Crystal & System & Functional & Remark & Lattice contribution to the thermal conductivity at 200 K [W m⁻¹ K⁻¹] & Lattice contribution to the thermal conductivity at 400 K [W m⁻¹ K⁻¹] & Lattice contribution to the thermal conductivity at 600 K [W m⁻¹ K⁻¹] \\
\hline
bixbyite In2O3 & scandium-on-indium substitution (ScIn), C2-symmetric In site, charge +2, no free-carrier scattering, 1e20 defects/cm³ & PBEsol (partly with r2SCAN force constants) + T-matrix and Boltzmann transport & the same calculation in r2SCAN missed its lab check on dopants that give free carriers; the defect's scattering is probably a little low & 17.9 & 8.38 & 5.72 \\